Calculated properties

Calculations on ordered Hg0.4Zn0.6Se0.4S0.2Te0.4 [P1] (P1 ordered phase, 59% dissimilar pairs) with hybrid DFT (HSE06) (remark: doubtful: it includes the strain energy of another functional's geometry) yield an energy difference ΔE with respect to the Cm arrangement having 46% dissimilar-atom pairs of 1.484 meV per atom. Calculations on SrMg3PbN4 [P1] (P1 ordered phase, 46% dissimilar pairs) with DFT-PBEsol (remark: doubtful: it relaxed to a cell whose proportions differ from the given one's by over 8%) yield an energy difference ΔE with respect to the Cm arrangement having 46% dissimilar-atom pairs of 7.378 meV per atom.